First-principles data

| Compound | Space group | System | Theory | E(ε) − E(0) [meV/atom] | Half-trace of the in-plane stress tensor (compression negative) [GPa] |
|---|---|---|---|---|---|
| monoclinic Pb6SSe2Te3 | C2/m | biaxial ε∥ = +1.2%, (001) plane | DFT (PBEsol) | 1.822 | 0.805 |